Calculated properties

r²SCAN on r²SCAN+rVV10 geometries gives a surface Y atom (bonded to 5 O, and to Cl of the adsorbate; 1.5 Å below the adsorbate-free surface's top heavy atom; one of 3 alike) beside the adsorbed product of the step O-H* + TiCl4 → O-TiCl3* + HCl on hydroxylated cubic bixbyite Y2O3(111) (3.1 bridging OH/nm²) (coverage 0.52 × 10¹⁴ cm⁻²) (remark: the product may have lower forms) a Bader charge on Y in the ground state of 2.21 e, an atoms-in-molecules (AIM) charge on Y with the core vacancy present and its charge counted of 2.51 e and a full span of initial-state Y 3d5/2 XPS shifts within the set of like atoms (highest − lowest) of 0.12 eV.